Crystal & Symmetry & System & Functional & Result \\
\hline
Ga5AlN6 & Cm & -3.6% biaxial strain in the (001) plane & PBEsol & d_max from Al to its first coordination shell 1.877 Å; strain component in the direction normal to (001) 2.703 % \\
gallium aluminum phosphide (Ga3AlP4) & Pmm2, no. 25 & -2% uniaxial strain parallel to [001] & PBE & d_max from Al to its first coordination shell 2.374 Å; average transverse strain 0.624 % \\
Ga2AlSb3 & Imm2 & -2% uniaxial strain along [100] & PBEsol & d_max from Al to its first coordination shell 2.670 Å; average transverse strain 0.487 % \\
Al2GaInAs3Sb & P2_1, no. 4 & at 3 GPa & PBEsol & d_max from Al to its first coordination shell 2.596 Å; volumetric strain -4.205 % \\
scandium gallium aluminum nitride (Sc4GaAl3N8) & Pm, no. 6 & +1% uniaxial strain parallel to [100] & PBEsol & d_max from Al to its first coordination shell 2.199 Å; average transverse strain -0.208 % \\
GaAl3O6 & Cm & -0.8% uniaxial strain along [001] & PBEsol & d_max from Al to its first coordination shell 2.010 Å; average transverse strain 0.254 % \\
ScCu2AlO4 & C2/m & +1.5% biaxial strain in the (001) plane & PBEsol & d_max from Al to its first coordination shell 1.983 Å; strain component in the direction normal to (001) -1.266 % \\
AlInNSb & Cm, no. 8 & (010) biaxial strain, ε = -2% & PBEsol & d_max from Al to its first coordination shell 1.911 Å; strain component in the direction normal to (010) 1.420 % \\
gallium aluminum phosphide (GaAlP2) & Pmn2_1, no. 31 & - & PBEsol & d_max from Al to its first coordination shell 2.367 Å \\
intermetallic AuAl2Bi2 & C2/c, no. 15 & +1% uniaxial strain parallel to [001] & PBEsol & d_max from Al to its first coordination shell 2.602 Å; average transverse strain -0.328 % \\
InAlO3 & C2/m & at 6 GPa & PBE & d_max from Al to its first coordination shell 1.800 Å; volumetric strain -3.877 % \\
indium gallium aluminum antimonide (In3Ga2AlSb6) & Cm, no. 8 & (001) biaxial strain, ε = +0.75% & PBEsol & d_max from Al to its first coordination shell 2.721 Å; strain component in the direction normal to (001) -0.462 % \\
Na3AlP2 & C2/c & -1.5% biaxial strain in the (001) plane & r2SCAN & d_max from Al to its first coordination shell 2.403 Å; strain component in the direction normal to (001) 1.068 % \\
AlIn2PAs2 & Cm, no. 8 & at 4 GPa & PBE & d_max from Al to its first coordination shell 2.456 Å; volumetric strain -5.821 % \\
intermetallic PtNiCu2Al4 & Pmmm, no. 47 & - & PBE & d_max from Al to its first coordination shell 3.145 Å \\
La2YAl3O9 & Cmmm & -0.8% biaxial strain in the (001) plane & PBE & d_max from Al to its first coordination shell 1.904 Å; strain component in the direction normal to (001) 0.596 % \\
intermetallic Ti3Ru2Al3 & Pmm2, no. 25 & +0.8% uniaxial strain parallel to [100] & PBE & d_max from Al to its first coordination shell 3.202 Å; average transverse strain -0.299 % \\
scandium aluminum nitride (Sc4AlN5) & Immm, no. 71 & (001) biaxial strain, ε = +1.5% & r2SCAN & d_max from Al to its first coordination shell 2.263 Å; strain component in the direction normal to (001) -0.605 % \\
aluminum niobium oxide (AlNbO4) & Imm2, no. 44 & (001) biaxial strain, ε = +1% & PBE & d_max from Al to its first coordination shell 1.968 Å; strain component in the direction normal to (001) -1.574 % \\
iron aluminum boride (Fe2AlB2) & Cmmm, no. 65 & (001) biaxial strain, ε = -1.6% & PBE & d_max from Al to its first coordination shell 2.231 Å; strain component in the direction normal to (001) 1.294 % \\
intermetallic Ru3Co2Al5 & P2/m, no. 10 & +1.5% uniaxial strain parallel to [100] & PBE & d_max from Al to its first coordination shell 3.064 Å; average transverse strain -0.408 % \\
AlB3N4 & Imm2 & at 6 GPa & r2SCAN+D3(BJ) & d_max from Al to its first coordination shell 1.683 Å; volumetric strain -10.93 % \\
Al4P2AsSb & Pmm2, no. 25 & - & PBE & d_max from Al to its first coordination shell 2.639 Å \\
alumotantite (TaAlO4) & - & (010) biaxial strain, ε = +1.6% & PBEsol & d_max from Al to its first coordination shell 1.918 Å; strain component in the direction normal to (010) -1.232 % \\
tantalum aluminum fluoride (TaAlF5) & Immm, no. 71 & (001) biaxial strain, ε = +1.5% & PBE+D3(BJ) & d_max from Al to its first coordination shell 1.852 Å; strain component in the direction normal to (001) -0.350 % \\
η2-AlCu & C2/m & +1.2% biaxial strain in the (001) plane & LDA & d_max from Al to its first coordination shell 2.996 Å; strain component in the direction normal to (001) -0.872 % \\
intermetallic NbRuCuAl & Pmmm, no. 47 & (001) biaxial strain, ε = +2.4% & r2SCAN & d_max from Al to its first coordination shell 2.692 Å; strain component in the direction normal to (001) -1.609 % \\
Al4Te2SeS & Pm, no. 6 & (100) biaxial strain, ε = +1% & PBE & d_max from Al to its first coordination shell 2.688 Å; strain component in the direction normal to (100) -1.192 % \\
Al2PAs & Cm, no. 8 & -0.5% uniaxial strain parallel to [100] & PBEsol & d_max from Al to its first coordination shell 2.455 Å; average transverse strain 0.114 % \\
intermetallic WMo2Al & Ama2, no. 40 & +2.4% uniaxial strain parallel to [001] & r2SCAN & d_max from Al to its first coordination shell 2.834 Å; average transverse strain -0.657 % \\
CoNiAl2 & P2/m & +1.5% biaxial strain in the (010) plane & PBEsol & d_max from Al to its first coordination shell 2.713 Å; strain component in the direction normal to (010) -1.215 % \\
aluminum zirconium oxide (Al2ZrO5) & Cmcm, no. 63 & (001) biaxial strain, ε = +3% & r2SCAN & d_max from Al to its first coordination shell 2.153 Å; strain component in the direction normal to (001) -3.026 % \\